r2SCAN+D3(BJ) predicts that O<sub>3</sub>ZnZr (C2/m, #12) has a hole effective mass (harmonic mean over directions) of 0.917 m_0.
PBE+D3(BJ) gives a sheet of MoReS2Se2 (Cm) (1 layer) a cleavage energy of 0.61 J m-2.
DFT (PBE) predicts that C<sub>2</sub>N<sub>2</sub>VZr<sub>3</sub> (C2/m, #12) has an electronic density of states near the Fermi level (within about 0.4 eV) of 0.362 states/eV per atom.
DFT (PBEsol) gives an Ag-on-Pb substitution (AgPb) in rock salt PbTe (Fm-3m, #225) (1 out of 16) a calculated widest gap in the density of states around E<sub>F</sub> of 0.535 eV and a calculated E<sub>gap</sub> (HOMO-LUMO) of 0.000 eV. Measurements on undoped PbTe (Fm-3m) find a band gap of 0.29 eV (bulk).
DFT-LDA gives AlGa2B3N3P3 (P-62m) a maximum phonon frequency at Γ (simulation cell) of 1001 cm^-1 and an energy of mixing ΔE<sub>mix</sub> (reference states: AlBNP and GaBNP, both in space group P-6m2) of -1.600 meV per atom.
r2SCAN meta-GGA predicts that the (1 1 0) surface plane of BiHfZn (P4/mmm, #123) (film 6.8 angstroms in thickness) (remark: doubtful: the cells may differ in a second way, such as a distortion that only some of them made, so their differences needn't come from the stated change) has an electronic density of states near the Fermi level (within about 0.2 eV) of 0.370 states/eV per atom.
DFT (PBE) predicts that neutral In on the Al site (InAl) (site 2 of 2) in Al<sub>2</sub>InSb<sub>3</sub> (P3m1, #156) (supercell size: 24 atoms) has a mean outward relaxation of the nearest neighbours around the defect of 0.114 Å and a maximum host-atom displacement Δr<sub>max</sub> of 0.143 Å.
r2SCAN meta-GGA gives the (1 0 1) surface plane of In<sub>2</sub>Ni (I4/mcm, #140) (film 8.4 angstroms in thickness) (remark: doubtful) an electronic density of states near the Fermi level (within about 0.2 eV) of 0.524 states/eV per atom.
DFT (PBE) gives BaPbAlTaO6 (F-43m) a hole effective mass (harmonic mean over directions) of 0.882 m_0.
PET-OMat-S (machine-learned potential) gives the (0 0 1) surface plane of CoS<sub>2</sub> (Pa-3, #205) (film 5.4 angstroms in thickness) an E<sub>surf</sub> of 0.30 J m-2.
r2SCAN meta-GGA predicts that a neutral N-site vacancy (VN) in NTa (P-3m1, #164) (supercell size: 36 atoms, chemical potential limit: N-rich) has a formation energy E<sub>f</sub> of 3.94 eV.
DFT (PBEsol) predicts that 3C-CSi (F-43m, #216) has a B<sub>0</sub> of 221 GPa. In experiments on it, the bulk modulus is 220 GPa (β).
RPBE predicts that the (0 1 0) surface plane of As<sub>2</sub>GaIn<sub>2</sub>P (Cm, #8) (film 8.3 angstroms in thickness) has an E<sub>vac</sub> − E<sub>CBM</sub> of 3.72 eV.
PBE+D3(BJ) gives an atomically thin sheet of S<sub>3</sub>Sb<sub>2</sub> (C2/m, #12) (thickness 1 layer) a calculated band-gap energy of 1.38 eV. Measurements on bulk S3Sb2 (Pnma) find a band gap of 1.62 eV.
vdW-DF-C09 predicts that Ge<sub>3</sub>N<sub>8</sub>Si<sub>2</sub>Sn (Pm, #6) has a V/N of 12.5 Å^3/atom.
DFT-LDA predicts that the (1 0 0) surface plane of CdHgTe<sub>3</sub>Zn (Imm2, #44) (film 9.0 angstroms in thickness) has an ionization potential of 5.23 eV.